First-principles data

magnesium niobium oxide (Mg₃Nb₆O₁₁) (P3̄m1), (0001) plane strained biaxially by -2.25%, remaining dimensions unchanged by PBEsol -> E_strain 18.97 meV/atom, average of the two in-plane principal stresses (tension taken as positive) -11.59 GPa